| formula | symmetry | functional | result |
|---|---|---|---|
| Mg5Tl2 | Ibam, orthorhombic | DFT (r2SCAN) | mean atomic volume 23 A^3/atom |
| RaSr3Ti4O12 | P4/mmm, tetragonal | DFT (r2SCAN) | energy separation between the two highest valence bands 0.00 eV |
| SrLa4Cr5O15 | C2/m | hybrid DFT (HSE06) | maximum absolute site-projected moment within Cr spheres 2.33 μ_B |
| MgRuSbO6 | P4_2nm, tetragonal | DFT (r2SCAN) | AFM ordering temperature (TN) 23 K; MFA critical temperature Tc 50 K; paramagnetic Curie temperature θp -89 K; magnon bandwidth W 11 meV; maximum magnon velocity v_max 4.5 km/s; spin-wave velocity along the slowest direction 0.87 km/s |
| La2IrGa3 | Cm, monoclinic | DFT (r2SCAN) | bulk elastic modulus 76 GPa |
| ruthenium diselenide (RuSe2) | C2/m, monoclinic | r2SCAN+rVV10 | number of electrons in occupied 4d states per Ru atom 7.0; ruthenium 4d band centre (filled states only, Fermi level at zero) -3.25 eV; number of electrons in occupied 4p states per Se atom 4.2; selenium 4p band centre (filled states only, Fermi level at zero) -4.05 eV |
| Hf3Al5 | Pmmm, orthorhombic | DFT (r2SCAN) | density of states at the Fermi level with spin-orbit coupling 0.43 per eV per atom; cohesive energy with SOC 4.94 eV/atom |
| Cs2MnNp2S6 | C2/m, monoclinic | r2SCAN+rVV10 | mean atomic volume 30 A^3/atom |
| PbAm3I8 | P3m1, trigonal | r2SCAN+rVV10 | calculated energy gap 0.5 eV |
| TbCu2Ge2 | I4/mmm | DFT (r2SCAN) | spectral extent of optical hyperbolicity 0.00 eV; interband ε2 averaged over 800–2500 nm 25 |
| Gd2WO6 | P2/c | DFT (r2SCAN) | C46 -2.3 GPa |
| ZrRhAl | Pnma, orthorhombic | DFT (r2SCAN) | Zr 4d projected DOS at the Fermi level (states/eV per Zr atom) 0.79; Rh 4d projected DOS at the Fermi level (states/eV per Rh atom) 0.27; Al 3p projected DOS at the Fermi level (states/eV per Al atom) 0.30 |